Q: What does SCAN+rVV10 give for Sn2TiSiO6 (R3)?
A: The calculated E_g is 1.66 eV.

Task: estimate the rMGGAC result for GaBNAs (P-6m2) (+0.5% biaxial strain in the (0001) plane).
Answer: calculated E_g 0.52 eV

Task: estimate the r2SCAN+SOC result for In4GaP5 (I-4).
Answer: calculated E_g 1.21 eV
In the lab, Ga0.2In0.8P (alloy, F-43m) shows a band gap of 1.54 eV (single crystal, 300 K, direct, absorption).

Q: What does HSE06 hybrid DFT give for VMo3 (Fm-3m)?
A: The calculated E_g is 0.00 eV.